DFT results

reaction Ni(iPr-amd)* → Ni(CH3CH(CH2)NC(CH3)NCH(CH3)CH3)* + H* on Ni/Si-terminated NiSi(010) (axes b < a < c), iPr-amd: N,N'-diisopropylacetamidinate | optB88-vdW//rev-vdW-DF2 (remark: the same calculation in rev-vdW-DF2 missed its lab check; the barrier may be too low, as DFT didn't follow the whole path) | activation barrier relative to the adsorbed reactant 1.29 eV
reaction Ir(acac)3* → Ir(CH3C(O)CC(CH3)O)(acac)2* + H* on Ir(211) precovered with 2.2 Si per nm², 1.82 nm² cell, acac: acetylacetonate | rev-vdW-DF2 (remark: this method missed its lab check on clean surfaces' barriers; the barrier may be far too high, as the path may not begin at the reactant's lowest pose) | activation barrier relative to the adsorbed reactant 0.93 eV | Ea,app (from the gas-phase reactant) -1.99 eV
dissociation of adsorbed Al(CH3)2Cl into adsorbed Al(CH3)2 and Cl on Rh(100) | rev-vdW-DF2 (remark: this method missed its lab check; it probably has a faster way to split) | activation barrier relative to the adsorbed reactant 0.21 eV | Ea,app (from the gas-phase reactant) -2.02 eV
Cl loss from AlCl3* to give AlCl2* and Cl* on the Al-terminated (110) facet of Al3Ti already carrying 17.1 Al adatoms per nm², slab cell with a surface area of 1.4 nm² | r2SCAN+rVV10//rev-vdW-DF2 (remark: the same calculation in rev-vdW-DF2 missed its lab check on clean surfaces' barriers; the surface itself rearranges) | activation barrier relative to the adsorbed reactant 0.07 eV
reaction Ni(CH2CHCH2)(Cp)* → Ni(CH2CHCH2)* + (Cp)* on Si-terminated NiSi2(111) precovered with 5.2 CH3 per nm², slab cell with a surface area of 1.15 nm² | r2SCAN+rVV10//rev-vdW-DF2 (remark: the same calculation in rev-vdW-DF2 missed its lab check on clean surfaces' barriers; DFT didn't follow the whole path) | activation barrier relative to the adsorbed reactant 0.71 eV | Ea,app (from the gas-phase reactant) -0.20 eV
the reaction Hf(MeCp)(NH)* → Hf(MeCp)N* + H* on Hf/N-terminated HfN(100) | rev-vdW-DF2 (remark: this method missed its lab check; the barrier may be too low, as DFT didn't follow the whole path) | activation barrier relative to the adsorbed reactant 1.01 eV
the reaction CF3C(O)CC(CF3)O* → CF2C(O)CC(CF3)O* + F* on Al/Cu-terminated θ-CuAl2(101) | r2SCAN+rVV10//rev-vdW-DF2 (remark: the same calculation in rev-vdW-DF2 missed its lab check) | activation barrier relative to the adsorbed reactant 0.26 eV
the reaction Si3H8* → SiH3SiHSiH3* + H* on Ni-terminated δ-Ni2Si(100) (axes b < a < c) precovered with 5.7 Cl per nm², 1.05 nm² cell | optB88-vdW//rev-vdW-DF2 (remark: the same calculation in rev-vdW-DF2 missed its lab check on clean surfaces' barriers; an adsorbed state may be short-lived; it may split as it lands) | activation barrier relative to the adsorbed reactant 0.41 eV
reaction Ni(tmeda)Cl2* → Ni(CH3N(CH2)CH2CH2N(CH3)CH3)Cl2* + H* on Al/Ni-terminated NiAl(110) precovered with 5.5 C2H5 per nm², 1.64 nm² cell, tmeda: tetramethylethylenediamine | r2SCAN+rVV10//rev-vdW-DF2 (remark: the same calculation in rev-vdW-DF2 missed its lab check on clean surfaces' barriers; the layer has a lower arrangement that the search missed; the search may have missed a lower arrangement of the layer; the barrier may be too low, as DFT didn't follow the whole path; may be bound too weakly, as this method favours another spin) | activation barrier relative to the adsorbed reactant 1.83 eV | Ea,app (from the gas-phase reactant) 1.09 eV | ETS(covered) − ETS(clean), both relative to the gas phase 1.23 eV
the reaction CH2CCHC* → CH2C* + CHC* on Al-terminated Ni2Al3(10-11) | RPBE//rev-vdW-DF2 | activation barrier relative to the adsorbed reactant 1.78 eV
the reaction Ru(Me-amd)2(CO)2* → Ru(Me-amd)(CO)2* + Me-amd* on Ru/Si-terminated CsCl-type RuSi(110), Me-amd: N,N'-dimethylacetamidinate | rev-vdW-DF2 (remark: this method missed its lab check; the path may rise further; only an estimate, as no saddle converged) | activation barrier relative to the adsorbed reactant 0.37 eV | Ea,app (from the gas-phase reactant) -0.92 eV
the reaction Ru(Me-amd)2(CO)2* → Ru(Me-amd)(CO)2* + Me-amd* on Ru(10-15) precovered with 5.9 O per nm², 1.69 nm² cell, Me-amd: N,N'-dimethylacetamidinate | r2SCAN+rVV10//rev-vdW-DF2 (remark: the same calculation in rev-vdW-DF2 missed its lab check on clean surfaces' barriers; the layer rearranges into a higher form than its reference, and a lower one may exist; the search may have missed a lower arrangement of the layer) | activation barrier relative to the adsorbed reactant 0.03 eV | Ea,app (from the gas-phase reactant) -4.67 eV
the reaction AlCl3* → AlCl2* + Cl* on Al-terminated RuAl(100) precovered with 11.2 CO per nm², 1.07 nm² cell | RPBE//rev-vdW-DF2 (remark: it may split as it lands; the saddle has no imaginary mode on a rigid slab; the layer rearranges into a higher form than its reference, and a lower one may exist; the reactant is unbound in this method, so this means little) | activation barrier relative to the adsorbed reactant 3.93 eV
Al(CH3CH(CH2)CH3)F* → AlF* + CH3CH(CH2)CH3* on the Al-terminated D0_23-ZrAl3(110) surface | rev-vdW-DF2 (remark: this method missed its lab check) | activation barrier relative to the adsorbed reactant 0.60 eV
decomposition of surface-bound ZrF2 to surface-bound ZrF and F on Si-terminated ZrSi2(021) (c < a < b) | RPBE//rev-vdW-DF2 | activation barrier relative to the adsorbed reactant 0.68 eV
the reaction SiClN(CH3)2* → N(CH3)2* + SiCl* on Co/Si-terminated CoSi2(110) | optB88-vdW//rev-vdW-DF2 (remark: the same calculation in rev-vdW-DF2 missed its lab check) | activation barrier relative to the adsorbed reactant 0.47 eV
splitting of adsorbed cyclo[CH(SiCl2)CHCHCHCH] into surface-bound cyclopentadienyl and SiCl2 on the silicon-terminated (210) face of HfSi (lattice constants b < c < a) | r2SCAN+rVV10//rev-vdW-DF2 (remark: the same calculation in rev-vdW-DF2 missed its lab check) | activation barrier relative to the adsorbed reactant 0.59 eV
the reaction AlH(CH3)Cl* → AlHCl* + CH3* on Al/Cu-terminated η2-CuAl(001) (axes b < c < a) | RPBE//rev-vdW-DF2 | activation barrier relative to the adsorbed reactant 0.73 eV | Ea,app (from the gas-phase reactant) -0.65 eV
decomposition of surface-bound MoCl4 to surface-bound MoCl3 and Cl on Mo(321) already carrying 7.2 Cl adatoms per nm², slab cell with a surface area of 1.11 nm² | rev-vdW-DF2 (remark: this method missed its lab check on clean surfaces' barriers; the layer rearranges into a higher form than its reference, and a lower one may exist; an adsorbed state may be short-lived; it may split as it lands; the saddle has no imaginary mode on a rigid slab; the saddle is mainly another motion than the bond's breaking) | activation barrier relative to the adsorbed reactant 0.01 eV
SiHCl3* → SiHCl2* + Cl* on Ta-precovered, Si-terminated TaSi2(10-12) (17.7 Ta/nm²), slab cell with a surface area of 1.53 nm² | r2SCAN+rVV10//rev-vdW-DF2 (remark: the same calculation in rev-vdW-DF2 missed its lab check on clean surfaces' barriers; an adsorbed state may be short-lived; it may split as it lands; the layer has a lower arrangement that the search missed; the saddle is mainly another motion than the bond's breaking; further bonds break past the saddle) | activation barrier relative to the adsorbed reactant 0.05 eV
dissociation of adsorbed SiClCH3 into adsorbed SiCH3 and Cl on Mo/Si-terminated tetragonal MoSi2(110) | r2SCAN+rVV10//rev-vdW-DF2 (remark: the same calculation in rev-vdW-DF2 missed its lab check) | activation barrier relative to the adsorbed reactant 0.03 eV
SiCl4* dissociation to SiCl3* + Cl* on the (112) face of Si-terminated tetragonal WSi2 carrying 9.6 CO per nm², slab cell with a surface area of 1.24 nm² | r2SCAN+rVV10//rev-vdW-DF2 (remark: the same calculation in rev-vdW-DF2 missed its lab check on clean surfaces' barriers; the surface itself rearranges; the layer rearranges into a lower form than its reference; the layer has a lower arrangement that the search missed; the barrier may be too high, as the path starts above the reactants' lowest state; counts from the reactant's rearranged layer; the top may be too high, as its layer is in a higher form than the reactant's; the search may have missed a lower arrangement of the layer; may include a further rebuilding of the surface; the layer is metastable; the barrier may be too low, as DFT didn't follow the whole path) | activation barrier relative to the adsorbed reactant 2.00 eV
the reaction H2* → 2 H* on Al/Ir-terminated IrAl(110) precovered with 4.9 I per nm², 1.02 nm² cell | rev-vdW-DF2 (remark: this method missed its lab check on clean surfaces' barriers; it may split as it lands) | activation barrier relative to the adsorbed reactant 1.08 eV
the reaction SiICH3* → CH3* + SiI* on Si/Ti-terminated C54-TiSi2(131) (axes a < b < c) | rev-vdW-DF2 (remark: this method missed its lab check) | activation barrier relative to the adsorbed reactant 1.32 eV